- loss of one H atom from adsorbed CH$_2$CC to the Ru(0001) surface, leaving CHCC* and H*: harmonic transition-state theory on RPBE//rev-vdW-DF2 log10 of the forward rate constant in s⁻¹ (200 °C) 5.5, log10 of the forward rate constant in s⁻¹ (300 °C) 6.8, log10 of the forward rate constant in s⁻¹ (400 °C) 7.8, log10 of the backward rate constant in s⁻¹ (300 °C, per site at unit coverages) 7.0
- loss of one Br atom from adsorbed Al(CH$_3$)Br to the Mo(111) surface, leaving Al(CH$_3$)* and Br*: harmonic transition-state theory on RPBE//rev-vdW-DF2 log10 of the forward rate constant in s⁻¹ (200 °C) 11.3, log10 of the forward rate constant in s⁻¹ (300 °C) 11.5, log10 of the forward rate constant in s⁻¹ (400 °C) 11.6, log10 of the backward rate constant in s⁻¹ (300 °C, per site at unit coverages) 8.4